Simulation summary

the transition state for diffusion of P into the Si-terminated ZrSi2(021) surface (axes c < a < b, 1.6 P atoms/nm², between its most stable site on the surface and that up to 2.58 Å deep) was studied in rev-vdW-DF2 (remark: the saddle leads to a state with a displaced host atom), where its vertical position of P above the clean surface's outermost atoms equals -2.56 angstrom, its r(P–nearest Si) equals 2.22 angstrom, its r(P–nearest Zr) equals 2.50 angstrom and its net Bader charge of P equals -1.42 e.